Formula  System  Theory  Remark  Highest filled level relative to the polar Pca21 film's (aligned at the anions) [eV]  Lowest empty level relative to the polar Pca21 film's (aligned at the anions) [eV]
antipolar Pbca-HfO₂ with 6.25% of the host cations replaced by magnesium and 3.12% of the oxygen sites left vacant to compensate  clamped to the polar phase's (001) plane at -2% biaxial strain, in its own lowest orientation, one quasi-random Hf30Mg2O62 cell  HSE06 on r2SCAN+rVV10 geometries  not checked against measurements  -0.17  -0.04
monoclinic Hf₀.₅Zr₀.₅O₂ (P21/c) alloyed with Ti at 12.5% of the metal sites  clamped to the polar phase's (001) plane at 0% biaxial strain, in its own lowest orientation, one quasi-random Hf14Zr14Ti4O64 cell  HSE06 on r2SCAN+rVV10 geometries  not checked against measurements  -0.06  0.03
antipolar orthorhombic (Pbca) ZrO2 with In on 6.25% of the cation sites and compensating vacancies on 1.56% of the O sites  clamped to the polar phase's (111) plane at 0% biaxial strain, in its own lowest orientation, one quasi-random Zr30In2O63 cell  HSE06 on r2SCAN+rVV10 geometries  not checked against measurements  -0.10  -0.10